Computed values

Rh4CuZn5 [P4/m]
functional: r2SCAN meta-GGA
rigidity modulus: 75 GPa
elastic modulus: 197 GPa

Cr(HF2)3 [R-3]
functional: r2SCAN+U+rVV10
rigidity modulus: 8 GPa
elastic modulus: 20 GPa